- monoclinic HfO2 (P2_1/c, monoclinic), Co in an interstitial position, total spin moment of 2 μB in the +1 charge state and 1 μB in the 0 charge state, with a metastable structure in the +1 charge state: HISS (remark: such barriers missed their lab check, and real ones can be far lower) Eb,n (classical, CC diagram, q = +1 before capture) 0.01 eV, Eb (Marcus), electron capture, q = +1 0.00 eV